The reaction GeH3* + H* → GeH2* + H2(g) (elimination from an adsorbed fragment; the group's H leaves with the other site's H) at two bonded surface atoms (Ge-GeH3 and Ge-H) on Si(110) surface with its remaining dangling bonds terminated by H (in-plane supercell area 1.25 nm²) was studied in transition-state theory on rev-vdW-DF2//r2SCAN+rVV10 (remark: not checked against measurements; may be too high, as the path was followed without spin), where its log10 of the rate constant in s⁻¹ at 400 °C equals 1.0, its log10 of the rate constant in s⁻¹ at 600 °C equals 3.8, its log10 of the rate constant in s⁻¹ at 800 °C equals 5.5 and its log10 of the rate constant in s⁻¹ at 1000 °C equals 6.8.
The etch step (*Si)2(*SiH)Si(OH) + HF(g) + H2O(g) → (*Si)(*SiH)SiF(OH) + *SiH + H2O(g) (HF breaking the Si-Si back bond, with H2O as the proton's relay) on Si(100)-(2×1) with one OH and one H on each dimer, all OH on the same side of the dimer row (1.18 nm² slab cell) was studied in transition-state theory on HSE06-D3(BJ)//r2SCAN+rVV10 (remark: r2SCAN+rVV10 missed its lab check on barriers; a higher saddle may lie on the way), where its log10 of the rate coefficient in s⁻¹ for crossing the activation barrier from the adsorbed state, 25 °C equals -19.2, its log10 of the rate coefficient in s⁻¹ for crossing the activation barrier from the adsorbed state, 250 °C equals -5.7 and its log10 of the rate coefficient in s⁻¹ for crossing the activation barrier from the adsorbed state, 600 °C equals 1.5.
The etch step (*O)3Si(CH3) + HF(g) + H2O(g) → (*O)2SiF(CH3) + *OH + H2O(g) (HF breaking the Si-O back bond, with H2O as the proton's relay) on α-cristobalite SiO2(101) with 4.9 single silanols per nm² (1.63 nm² cell) was studied in transition-state theory on HSE06-D3(BJ)//r2SCAN+rVV10 with a ωB97M-V cluster correction (remark: r2SCAN+rVV10 missed its lab check on barriers; the products lie above the transition state), where its log₁₀[k(25 °C)/s⁻¹] for reaction from the adsorbed complex equals -15.0, its log₁₀[k(250 °C)/s⁻¹] for reaction from the adsorbed complex equals -3.2 and its log₁₀[k(600 °C)/s⁻¹] for reaction from the adsorbed complex equals 3.1.